Computed values

| compound | symmetry | functional | result |
|---|---|---|---|
| monoclinic V4O3F9 | C2, no. 5 | r²SCAN+U | magnetic moment per atom 0.0 Bohr magnetons per atom |
| Sr8Ga2Sn | C2/m | r2SCAN meta-GGA | avg. Bader vol. (Sr) 28.1 Å³; avg. Bader vol. (Ga) 65.5 Å³; avg. Bader vol. (Sn) 74.9 Å³ |
| triclinic C17H17I2N2P | P-1, no. 2 | r²SCAN+rVV10 | 2p-projected electron count per C site in the occupied bands 2.9; C 2p-band center vs. VBM (occupied states) -5.23 eV; 1s-projected electron count per H site in the occupied bands 0.7; H 1s-band center vs. VBM (occupied states) -6.12 eV; 3p-projected electron count per P site in the occupied bands 2.8; P 3p-band center vs. VBM (occupied states) -3.54 eV |
| tetragonal Sc2Al | I4/mmm, no. 139 | r2SCAN meta-GGA | formation enthalpy -0.3 eV per atom |
| monoclinic Na2MgPuCl8 | P2/m, no. 10 | r²SCAN+rVV10 | average electron effective mass 10.00 m_e |
| tetragonal MgCu3 | I4/mmm, no. 139 | r2SCAN meta-GGA | electronic density of states at the Fermi level N(EF) 0.29 per eV per atom |
| orthorhombic Rb3ClF2 | Immm, no. 71 | r²SCAN+rVV10 | average Rb Bader charge 0.87 e; average Cl Bader charge -0.85 e; average F Bader charge -0.88 e |
| monoclinic C6H21Cl3N2 | P21, no. 4 | r²SCAN+rVV10 | closest H–N contact distance 1.05 Å; closest C–H contact distance 1.09 Å; closest H–Cl contact distance 1.48 Å |